{"formula": "α-quartz SiO2(0001) with 9.7 geminal silanols per nm²", "case": "band of the Si-O stretch of OH bonded to Si (mixed with the bend of OH bonded to Si; motion of the slab's own bonds; the lower in wavenumber of 2 such; one mode per cell) at the reacting site after the step O-H* + HfCl4 → O-HfCl3* + HCl, 1.4 nm² cell", "xc": "rev-vdW-DF2", "remark": "the product may have lower forms", "mean length of the bonds involved in the stretch [Å]": 1.651}